BaSrGeO4 (P212121), T = 300 K; r2SCAN; lattice component of thermal conductivity (κ_l) 1.2 W m⁻¹ K⁻¹; isotopically pure lattice thermal conductivity 1.2 W m⁻¹ K⁻¹; polycrystalline lattice thermal conductivity (100 nm grain size) 1.1 W m⁻¹ K⁻¹; thermal diffusivity of the lattice 0.55 mm²/s; isochoric heat capacity Cv 2.15 MJ/(m³ K); specific-heat-weighted anharmonic phonon linewidth in percent of frequency 4.6
Na2SnTeO6 (P21/c), T = 300 K; r2SCAN; lattice component of thermal conductivity (κ_l) 6.3 W m⁻¹ K⁻¹; isotopically pure lattice thermal conductivity 6.3 W m⁻¹ K⁻¹; polycrystalline lattice thermal conductivity (100 nm grain size) 4.6 W m⁻¹ K⁻¹; thermal diffusivity of the lattice 2.2 mm²/s; isochoric heat capacity Cv 2.81 MJ/(m³ K); specific-heat-weighted anharmonic phonon linewidth in percent of frequency 1.8